Relaxed structures from a DFT study of the gas-phase protolysis NiCp(NO) + HCl → NiCl(NO) + CpH

They can include metastable forms and fragments. Learned potentials proposed many of the starting structures.

The products' complex (5 C, 1 Cl, 6 H, 1 N, 1 Ni and 1 O atoms, singlet), relaxed in ωB97X-D3(BJ):
15
pbc="F F F"
Ni 0.38 -1.301 0.794
C 0.862 1.527 -0.47
H 1.702 2.198 -0.658
C 0.364 0.519 -1.468
H -0.098 1.027 -2.336
C -0.702 -0.222 -0.697
H -1.393 -0.933 -1.155
C -0.876 0.393 0.532
H -1.729 0.261 1.201
C 0.135 1.466 0.665
H 0.266 2.082 1.556
N -0.626 -2.151 1.964
O -1.649 -2.682 2.002
Cl 2.201 -2.051 -0.072
H 1.163 -0.134 -1.855
